Simulation summary

We ran r2SCAN+U on GdCrTeO6 (P-31c) (temperature: 300 K) and found that its lattice thermal conductivity within one 100 nm grain (a) is 7.3 W/(m K), its lattice thermal conductivity within one 100 nm grain (b) is 7.3 W/(m K) and its lattice thermal conductivity within one 100 nm grain (c) is 5.6 W/(m K). When RbGdS2 (R-3m) (temperature: 600 K) is calculated with r2SCAN+rVV10, the lattice thermal conductivity (a) is 2.3 W/(m K), the lattice thermal conductivity (b) is 2.3 W/(m K) and the lattice thermal conductivity (c) is 1.4 W/(m K). When holes in ordered Ba0.5Sr0.5As3 (Cm) is calculated with HSE06 + SOC, the highest power factor over relaxation time (300 K) is 8.6 ×10¹⁰ W/(m K² s), the highest power factor over relaxation time (600 K) is 17 ×10¹⁰ W/(m K² s) and the highest power factor over relaxation time (900 K) is 23 ×10¹⁰ W/(m K² s). We ran r2SCAN + SOC on free carriers (electrons) in ZnO2 (Pa-3) and found that its highest power factor over relaxation time (300 K) is 46 ×10¹⁰ W/(m K² s), its highest power factor over relaxation time (600 K) is 67 ×10¹⁰ W/(m K² s) and its highest power factor over relaxation time (900 K) is 80 ×10¹⁰ W/(m K² s). When low quartz (SiO2) is calculated with r²SCAN (remark: signs depend on the cell's orientation), the piezoelectric stress coefficient (e11) is 0.17 C/m² and the piezoelectric stress coefficient (e14) is 0.05 C/m². Experiment gives it a piezoelectric coefficient e14 of -0.04 C/m² (quartz, single crystal). We ran r2SCAN + SOC on free carriers (electrons) in SiSeS (Ima2) and found that its Seebeck coefficient at 600 K (doping 1e+18 per cm³) is -603 μV/K, its Seebeck coefficient at 600 K (doping 1e+19 per cm³) is -406 μV/K, its Seebeck coefficient at 600 K (doping 1e+20 per cm³) is -213 μV/K and its Seebeck coefficient at 600 K (doping 1e+21 per cm³) is -70 μV/K. When free carriers (electrons) in Zn2HfO4 (C2/m) is calculated with HSE06 + SOC, the Seebeck coefficient at 300 K (doping 1e+18 per cm³) is -367 μV/K, the Seebeck coefficient at 300 K (doping 1e+19 per cm³) is -180 μV/K and the Seebeck coefficient at 300 K (doping 1e+20 per cm³) is -53 μV/K. We ran r2SCAN + SOC on free carriers (electrons) in B2S2O9 (C2) and found that its Seebeck coefficient at 900 K (doping 1e+18 per cm³) is -582 μV/K, its Seebeck coefficient at 900 K (doping 1e+19 per cm³) is -385 μV/K, its Seebeck coefficient at 900 K (doping 1e+20 per cm³) is -196 μV/K and its Seebeck coefficient at 900 K (doping 1e+21 per cm³) is -52 μV/K.